Compound & Symmetry & System & Theory & Remark & net spin magnetization integrated over the cell [μ_B] & Largest local spin magnetic moment μ_spin [μ_B] \\
\hline
Nb4SnSe8 & #216 & Sb_Sn center, on 1 of 4 sublattice sites & GGA-PBEsol & doubtful & 0.410 & 0.127 \\